According to DFT-r2SCAN, the (100) surface of CuAlTeO6 (P42nm) (ending in 3 O over CuAlTe, pattern: 1 of 2 that end so, from the bulk band edges) has an electron affinity χ of 7.21 eV.
At the DFT-HSE06 level, the (111) face of ordered Sr0.25Ca0.75F2 (Pm-3m) (4 F termination above SrCa3, from the bulk band edges) shows an electron affinity χ of 0.30 eV.
According to DFT-r2SCAN, the (11-20) surface of ZnMnS2 (P3m1) (ending in ZnMnS2 over ZnMnS2, from the bulk band edges) has an electron affinity χ of 3.58 eV.
At the DFT-HSE06 level, the (110) face of Ag3InAl2Se6 (I-4) (3 Se termination above Ag3In2Al, from the bulk band edges) shows an electron affinity χ of 4.43 eV.
According to DFT-HSE06, the (110) face of ordered In1.5Ga0.5O3 (Ia-3) (InO2 termination above Ga2O2, from the bulk band edges) has an electron affinity χ of 4.61 eV.
According to DFT-HSE06, the (010) face of K4MgW3O12 (P-1) (O termination above K, from the bulk band edges) has an electron affinity χ of 0.56 eV.
At the r²SCAN+rVV10 level, the (110) face of antifluorite K2PtCl6 (2 Cl termination above K2PtCl2, from the bulk band edges) shows an electron affinity χ of 5.52 eV.
According to DFT-HSE06, the (101) surface of HgBeS2 (I-42d) (ending in half a plane of S over Hg, from the bulk band edges) has an electron affinity χ of 4.48 eV.
According to DFT-HSE06, the (100) surface of MgGa2V3O8 (C2/m) (ending in V2O4 over Ga, from the bulk band edges) has an electron affinity χ of 3.48 eV.
At the DFT-r2SCAN level, the (110) surface of zinc-blende AlAs (F-43m) (ending in AlAs over AlAs, from the bulk band edges) shows an electron affinity χ of 3.78 eV. Experimentally, AlAs (zincblende, F-43m) has an electron affinity of 3.51 eV (298 K).
At the DFT-HSE06 level, the (010) surface of Sr2ScNbO6 (P21/c) (ending in 2 O over Sr2ScNbO2, from the bulk band edges) shows an electron affinity χ of 2.74 eV.
According to r²SCAN+rVV10, the (310) face of Mg2CdSeS2 (Cmc2_1) (MgCdSeS termination above MgS, from the bulk band edges) has an electron affinity χ of 3.73 eV.